Calculations on CdZn4Te5 in I-4, no. 82 (temperature: 300, mass of: Cd, mass: 65.4) with Boltzmann equation in PET-MAD, on a structure that the potential relaxed and DFT didn't, with Cd's mass set to 65.4 yield a share of the lattice thermal conductivity that is tunnelling between modes at 300 K by the Boltzmann equation in a learned potential, with one element's mass changed of 0.88 %, a share of the heat-carrying phonons' scattering that is by four-phonon collisions at 300 K by the Boltzmann equation in a learned potential, with one element's mass changed of 26.0 %, a free path beyond which half of the heat is carried at 300 K by the Boltzmann equation in a learned potential, with one element's mass changed of 505.0 nm, a lattice thermal conductivity along a at 300 K by the Boltzmann equation in a learned potential, with one element's mass changed of 16.21 W/(m K), a lattice thermal conductivity along b at 300 K by the Boltzmann equation in a learned potential, with one element's mass changed of 16.21 W/(m K) and a lattice thermal conductivity along c at 300 K by the Boltzmann equation in a learned potential, with one element's mass changed of 14.85 W/(m K).
With Boltzmann equation in PET-MAD, on a structure that the potential relaxed and DFT didn't, with Mg's mass set to 50.9, we obtain for MgSc2O4 in C2/m (temperature: 300, mass of: Mg, mass: 50.9) a share of the lattice thermal conductivity that is tunnelling between modes at 300 K by the Boltzmann equation in a learned potential, with one element's mass changed of 3.79 %, a share of the heat-carrying phonons' scattering that is by four-phonon collisions at 300 K by the Boltzmann equation in a learned potential, with one element's mass changed of 5.1 %, a free path beyond which half of the heat is carried at 300 K by the Boltzmann equation in a learned potential, with one element's mass changed of 18.0 nm, a lattice thermal conductivity along a at 300 K by the Boltzmann equation in a learned potential, with one element's mass changed of 8.47 W/(m K), a lattice thermal conductivity along b at 300 K by the Boltzmann equation in a learned potential, with one element's mass changed of 12.64 W/(m K) and a lattice thermal conductivity along c at 300 K by the Boltzmann equation in a learned potential, with one element's mass changed of 11.96 W/(m K).
Calculations on In3GaO6 in Ia-3, no. 206 (temperature: 300, grain: 20, mass of: Ga, mass: 50.9) with Boltzmann equation in PET-MAD, on a structure that the potential relaxed and DFT didn't, with Ga's mass set to 50.9 yield a share of the lattice thermal conductivity that is tunnelling between modes at 300 K by the Boltzmann equation in a learned potential, with one element's mass changed of 12.14 %, a share of the heat-carrying phonons' scattering that is by four-phonon collisions at 300 K by the Boltzmann equation in a learned potential, with one element's mass changed of 2.2 %, a free path beyond which half of the heat is carried at 300 K by the Boltzmann equation in a learned potential, with one element's mass changed of 73.1 nm, a lattice thermal conductivity along a at 300 K by the Boltzmann equation in a learned potential, with one element's mass changed of 7.70 W/(m K), a lattice thermal conductivity along b at 300 K by the Boltzmann equation in a learned potential, with one element's mass changed of 7.70 W/(m K) and a lattice thermal conductivity along c at 300 K by the Boltzmann equation in a learned potential, with one element's mass changed of 7.70 W/(m K).
Calculations on LiMnVO4 in Cmcm, no. 63 (temperature: 300, mass of: Li, mass: 63.5) with Boltzmann equation in PET-OMat, on a structure that the potential relaxed and DFT didn't, with Li's mass set to 63.5 yield a share of the lattice thermal conductivity that is tunnelling between modes at 300 K by the Boltzmann equation in a learned potential, with one element's mass changed of 14.78 %, a share of the heat-carrying phonons' scattering that is by four-phonon collisions at 300 K by the Boltzmann equation in a learned potential, with one element's mass changed of 12.7 %, a free path beyond which half of the heat is carried at 300 K by the Boltzmann equation in a learned potential, with one element's mass changed of 12.3 nm, a lattice thermal conductivity along a at 300 K by the Boltzmann equation in a learned potential, with one element's mass changed of 2.09 W/(m K), a lattice thermal conductivity along b at 300 K by the Boltzmann equation in a learned potential, with one element's mass changed of 3.01 W/(m K) and a lattice thermal conductivity along c at 300 K by the Boltzmann equation in a learned potential, with one element's mass changed of 3.10 W/(m K).